We ran transition-state theory on rev-vdW-DF2//r2SCAN+rVV10 (no better than guessing on published processes) on the initial uptake of HfCl4 after the inhibitor 3-hexyne (100 Pa; a full layer wherever it stays) on bare Cu(111) versus amorphous Ta2O5 with 4.7 OH per nm² (precursor at 10 Pa) (remark: this method missed its lab check on sticking probabilities; first steps on ideal surfaces, not a film's selectivity; one patch of a glass that a learned potential made; the limits are for a further step that takes 1 s or no time; the slab has a lower form; this approach missed its lab check on selectivity; uptake on Cu(111) is rough; uptake on Ta2O5 may be too high) and found that its lower limit of log10 of the uptake-rate ratio Cu(111)/Ta2O5 at 150 °C is -8.8, its lower limit of log10 of the uptake-rate ratio Cu(111)/Ta2O5 at 250 °C is -13.7, its lower limit of log10 of the uptake-rate ratio Cu(111)/Ta2O5 at 350 °C is -11.1, its upper limit of log10 of the uptake rate on Cu(111) over that on Ta2O5 at 150 °C is 0.0, its upper limit of log10 of the uptake rate on Cu(111) over that on Ta2O5 at 250 °C is -2.5 and its upper limit of log10 of the uptake rate on Cu(111) over that on Ta2O5 at 350 °C is -0.1.